First-principles data

- TaW₆Mo (No. 10), +2% equibiaxial strain in (001): WC density of states within about 0.2 eV of the Fermi energy 0.426 states/eV per atom
- CrB-type CaSi: GGA-PBEsol density of states within about 0.2 eV of the Fermi energy 0.464 states/eV per atom, average Fermi velocity 3.736 10⁵ m/s